{"formula": "TiCl4/Ti5Si3(0001) with mixed Si/Ti termination", "xc": "detailed balance with unit sticking on optB88-vdW//rev-vdW-DF2", "remark": "the same calculation in rev-vdW-DF2 missed its lab check on binding energies; the program warned about an electronic state", "lg(k_des/s⁻¹) at T = 200 °C": -11.8, "lg(k_des/s⁻¹) at T = 300 °C": -6.8, "lg(k_des/s⁻¹) at T = 400 °C": -3.4}
{"formula": "niobium trialuminide (NbAl3)", "sg": "I4/mmm, no. 139", "case": "He diffusing interstitially, maximum over directions in the (001) plane, p(He) = 1 bar, assuming infinite dilution and no compound formation", "xc": "RPBE + harmonic transition-state theory on rescaled r²SCAN geometries and vibrations", "remark": "not checked against measurements; one hop wasn't confirmed by a DFT saddle, so a barrier may be higher", "log₁₀ of the permeability Φ (atoms m⁻¹ s⁻¹) at 100 °C": -47.8, "log₁₀ of the permeability Φ (atoms m⁻¹ s⁻¹) at 400 °C": -19.2, "log₁₀ of the permeability Φ (atoms m⁻¹ s⁻¹) at 800 °C": -5.9}
{"formula": "electron-impact ion-pair formation from gas-phase La(OAc)3 yielding La(OAc)2⁺ and OAc⁻", "xc": "ωB97M-V//ωB97X-D3(BJ)", "remark": "not checked against measurements", "thermochemical threshold E_th(0 K) [eV]": 7.69}
{"formula": "adsorbed bismuth cluster of 3 atoms on clean TiC(100)", "case": "non-reacted adsorption configuration", "xc": "RPBE", "remark": "the same calculation in r2SCAN+rVV10 missed its lab check", "energy change on going from the flat-lying to the heaped or upright form [eV]": 0.98}
{"formula": "gas-phase reaction Cr(CO)5(PH3) → Cr(CO)5 + PH3", "xc": "a collision-limit estimate on PBE0-D3(BJ)", "remark": "not checked against measurements", "common logarithm of an upper bound on the high-pressure-limit rate constant in s⁻¹ at 200 °C": 0.6, "common logarithm of an upper bound on the high-pressure-limit rate constant in s⁻¹ at 300 °C": 3.6, "common logarithm of an upper bound on the high-pressure-limit rate constant in s⁻¹ at 400 °C": 5.7}
{"formula": "gaseous SiMe2Cl", "case": "name: chlorodimethylsilicon", "xc": "G0W0@ωB97X-D3(BJ)//ωB97X-D3(BJ)", "remark": "not checked against measurements", "binding energy of occupied level 7, counted from the highest, with levels of like energy grouped [eV]": 14.4, "binding energy of occupied level 8, counted from the highest, with levels of like energy grouped [eV]": 14.9, "binding energy of occupied level 9, counted from the highest, with levels of like energy grouped [eV]": 16.0, "binding energy of occupied level 10, counted from the highest, with levels of like energy grouped [eV]": 16.5, "binding energy of occupied level 11, counted from the highest, with levels of like energy grouped [eV]": 22.6, "binding energy of occupied level 12, counted from the highest, with levels of like energy grouped [eV]": 23.1}
{"formula": "Pt(111) (clean surface)", "case": "C atom (in C3NiO3; bonded to O and Ni, and to Pt of the surface; one of 2 alike) of the adsorbed product of the step Ni(CO)4 → Ni(CO)3* + CO*, areal coverage of 0.94 per square nanometer", "xc": "RPBE ΔSCF on r²SCAN+rVV10 geometries", "remark": "its lab check passed, but had no case like this; the program warned about the relaxation's electronic state; the product may have lower forms", "C 1s BE (vs. E_F, one-point calibration to experiment) [eV]": 285.82}
{"formula": "Rh in place of one Si atom in the top plane of the Co/Si-terminated CoSi(100) surface", "xc": "BEEF-vdW on rescaled rev-vdW-DF2 geometries", "remark": "the same calculation in rev-vdW-DF2 missed its lab check on pure metals", "segregation energy relative to the equivalent site 4.4 Å below the surface (negative if this site is favored) [eV]": -0.65}
{"formula": "otherwise clean AlSb(110)", "case": "reaction PH3(g) + CH3* → PH2* + CH4(g) (exchange with a surface group; the molecule's H atom bonds to the surface group's C atom, and the rest of the molecule stays on the surface) at a surface Al atom, a neighbouring Sb bears H, 1.61 nm² cell", "xc": "transition-state theory on r²SCAN+rVV10", "remark": "not checked against measurements; the barrier may be largely the molecule's release from another site", "log10 of the rate in s⁻¹ per unoccupied site for gas-phase reactant at 1 Torr crossing the barrier at 400 °C": 0.1, "log10 of the rate in s⁻¹ per unoccupied site for gas-phase reactant at 1 Torr crossing the barrier at 550 °C": 0.4, "log10 of the rate in s⁻¹ per unoccupied site for gas-phase reactant at 1 Torr crossing the barrier at 700 °C": 0.6, "log10 of the rate coefficient in s⁻¹ for crossing the barrier out of the adsorbed state at 400 °C": 2.8, "log10 of the rate coefficient in s⁻¹ for crossing the barrier out of the adsorbed state at 550 °C": 4.4, "log10 of the rate coefficient in s⁻¹ for crossing the barrier out of the adsorbed state at 700 °C": 5.6}
{"formula": "V_O + H near the SiO2/Si(001) interface", "case": "1.1 Å deep in a-SiO2, measured from interface 1", "xc": "HSE06", "remark": "one site in one model; the defect moves or rebonds away from this site; not checked against measurements", "E_b (>0 bound) vs. interstitial H at 2.3 Å in a-SiO2, E_F = E_CBM(Si) [eV]": 0.09}
{"formula": "tetragonal (P42/nmc) HfO2 with Ca on 3.12% of the cation sites and W on 3.12% of the cation sites", "case": "stress-free, one quasi-random Hf30CaWO64 cell", "xc": "r²SCAN+rVV10", "volume per cation [Å³]": 33.17}
{"formula": "tellurobismuthite (bismuth telluride)", "case": "Co interstitial defect (Co_{i})", "xc": "DD-RSH-CAM", "remark": "this charge state isn't settled", "distance between Co and its nearest neighbor Te in the +2 charge state [Å]": 2.62}
{"formula": "am-HfO2 with a surface F concentration of 6.7 at./nm²", "case": "C atom (bonded to 3 H and C; one of 2 alike) of intact adsorbed iPrOH, areal coverage of 0.84 per square nanometer", "xc": "r²SCAN+rVV10", "remark": "one small patch, and a learned potential made the glass; the surface is metastable, as it has a lower form; a bond of the surface opens", "d_C-H [Å]": 1.09, "d_C-C [Å]": 1.51, "z − z(top heavy atom of the adsorbate-free surface) [Å]": 1.7}
{"formula": "magnesium interstitial in amorphous La2O3", "case": "q = +2, mean over supercells", "xc": "r²SCAN+rVV10 on r²SCAN geometries", "remark": "not checked against measurements; a learned potential made the glass; may be too low, as a lower state was found; a lower path may be missing", "E_m (10 Å, from lowest-energy site) [eV]": 3.09}
{"formula": "the reaction BH3* + Cl* → BH2* + HCl* on Ru(0001) precovered with 5.9 Cl per nm²", "case": "1.02 nm² cell", "xc": "harmonic transition-state theory on r²SCAN+rVV10//rev-vdW-DF2", "remark": "the same calculation in rev-vdW-DF2 missed its lab check on clean surfaces' barriers", "base-10 logarithm of the per-site forward rate constant in s⁻¹ at 200 °C and unit coverages": -4.8, "base-10 logarithm of the per-site forward rate constant in s⁻¹ at 300 °C and unit coverages": -1.7, "base-10 logarithm of the per-site forward rate constant in s⁻¹ at 400 °C and unit coverages": 0.5, "log10 of the reverse rate constant in s⁻¹ at 300 °C, per site at unit coverages": 3.9}
{"formula": "amorphous phase of In-Ga-Zn-O with 1:2:1 cation stoichiometry", "case": "O atom (bonded to 1 In, 1 Ga and 1 Zn at 1.81 to 2.10 Å), defect-free, melt-quenched sample 8", "xc": "r²SCAN", "remark": "such values missed their lab check; a learned potential made the glass; the sign means little, as η is near 1", "C_Q (e²qQ/h) of ¹⁷O [MHz]": 3.24, "electric field gradient asymmetry parameter": 0.96}
{"formula": "monoclinic zirconia", "sg": "P21/c, no. 14", "case": "substitutional Se on the O site (Se_{O}), 3-coordinate O site, mean O–Zr bond length 2.09 Å, spin-only moments 0 μB (charge +2) and 1 μB (charge +1), charge +2 in a higher-lying local minimum", "xc": "r²SCAN + one-dimensional multiphonon theory with HSE06 coupling", "remark": "it has rearranged away from the named sites; one charge is never the lowest (negative U); from an extrapolated curve; other routes probably dominate; depends on where the coupling is taken; such values missed their lab check badly, and real capture can be far faster", "electron-capture cross section of the +2 charge state at 300 K, direct multiphonon process [cm²]": 4.6e-15}
{"formula": "pristine (0001) facet of α-phase Al2O3", "case": "surface Al atom (bonded to 3 O, and to Cl of the adsorbate; 0.5 Å above the adsorbate-free surface's top heavy atom; one of 2 alike) beside reacted SiCl2 (split into Si (on O) and 2 × Cl (on Al)), areal coverage of 0.73 per square nanometer", "xc": "r²SCAN+rVV10", "remark": "other products may be lower", "shortest Al-O bond distance [Å]": 1.72, "maximum bond distance r_max(Al–O) [Å]": 1.88, "surface–adsorbate Al–Cl bond length [Å]": 2.11}
{"formula": "decomposition of adsorbed NbI5 to adsorbed NbI4 and adsorbed I on silicon-terminated NbSi2(10-12) with 13.7 preadsorbed silicon atoms per square nanometer", "case": "surface cell area 1.53 nm²", "xc": "optB88-vdW//rev-vdW-DF2", "remark": "the same calculation in rev-vdW-DF2 missed its lab check on clean surfaces' barriers; the layer has a lower arrangement that the search missed; the barrier may be too high, as the path starts above the reactants' lowest state; no saddle was found on the path", "peak energy of the proposed reaction pathway with respect to the gaseous reactant [eV]": -2.36, "ΔE_max of the proposed path (covered − clean surface, gas-phase reference) [eV]": 0.88}
{"formula": "cubic diamond (carbon)", "case": "NV center (N_{C}–Vac_{C}), charge 0, spin 1/2, about Cs symmetry, nucleus: C with 4 C at 1.53 to 1.55 Å, 2.42 Å from the atom with the most spin, mean of 2 alike, the higher in isotropic coupling's size of 2 such", "xc": "DD-PBE0 on HSE06 geometries", "remark": "may be spin-contaminated", "isotropic ¹³C hyperfine coupling constant [MHz]": 32.4, "b(¹³C) (where A∥ = a + 2b) [MHz]": 4.80, "local spin population from Voronoi analysis [electrons]": 0.038}
{"formula": "indium at the coincidence-lattice interface between Cu(111) and the Al-terminated (0001) face of wurtzite-structure AlN", "case": "minimum-energy site, areal solute density 1/0.72 nm⁻², commensurate 13:9 surface cells, θ = 13.9°, ε(AlN) = -2.2%, -2.2%", "xc": "r²SCAN", "remark": "an idealized interface, with no sites tried inside the AlN", "closest In-Cu separation at the solute atom [Å]": 2.60, "closest In-Al separation at the solute atom [Å]": 2.86, "closest In-N separation at the solute atom [Å]": 3.02, "Bader charge of the indium solute [e]": 0.06, "Voronoi volume V_V of solute In [Å³]": 14.0}
{"formula": "silicon (001)-2x1 passivated with hydrogen except at the sites involved", "case": "reaction GeH3SiH3(g) → GeH3* + SiH3* (dissociative adsorption) at the two atoms of one dimer (bare Si and bare Si), 2.36 nm² supercell", "xc": "HSE06-D3(BJ)//r²SCAN+rVV10", "remark": "not checked against measurements", "E(pre-reaction complex) − E(surface) − E(gas-phase reactant) [eV]": -0.70, "relative energy of the product (non-interacting reactants taken as zero) [eV]": -2.91}
{"formula": "monoclinic HfO2, space group P21/c, doped with sodium (6.25% of cation sites) and containing 4.69% compensating oxygen vacancies", "case": "σ = 0, single SQS configuration, Hf30Na2O61", "xc": "HSE06", "remark": "not checked against measurements", "minimum pseudocubic lattice parameter [Å]": 5.137, "second-longest pseudocubic lattice parameter [Å]": 5.176, "maximum pseudocubic lattice parameter [Å]": 5.313}
{"formula": "[Sc(C6H5O7)(OH)(H2O)3]⁻ dissolved in water", "case": "distorted capped trigonal prismatic, singlet, ligand bound by 1 alcohol OH and 2 carboxyl O, protonated at coordinated alcohol O; ligand, in any protonation state: citrate", "xc": "B3LYP-D4/C-PCM with no outer waters", "O-H bond distance (most positive H) [Å]": 0.970, "zero-point energy [kJ/mol]": 536.1, "coordination number of Sc": 7}